Simulation summary

* NbRu2Al [P4/mmm], (110) surface, 4.3 Å film: DFT-LDA density of states within about 0.2 eV of the Fermi level 0.923 states/eV per atom
* MoTe2 [P21/m], sheet, 1 layer: DFT-LDA density of states within about 0.2 eV of the Fermi level 0.260 states/eV per atom
* TaW6 [#12], (001) surface, slab thickness = 14.0 Å: DFT (PBEsol) density of states within about 0.2 eV of the Fermi level 0.593 states/eV per atom
* SrCdSi3 [#107], (100) surface, slab thickness = 4.6 Å: DFT (PBE) (remark: doubtful) density of states within about 0.2 eV of the Fermi level 0.389 states/eV per atom
* GaAl [#12]: DFT (PBEsol) density of states within about 0.2 eV of the Fermi level 0.387 states/eV per atom, mean Fermi velocity 12.93 10⁵ m/s
* WGe2 [#139], (001) surface, slab thickness = 12.3 Å: r²SCAN+rVV10 density of states within about 0.2 eV of the Fermi level 0.607 states/eV per atom
* VSe2 [#164], freestanding sheet, 2 ML: vdW-DF-cx density of states within about 0.2 eV of the Fermi level 0.774 states/eV per atom, largest spin moment on one atom 0.000 μB
* CaNi2Si2 [#139]: DFT-LDA density of states within about 0.2 eV of the Fermi level 0.595 states/eV per atom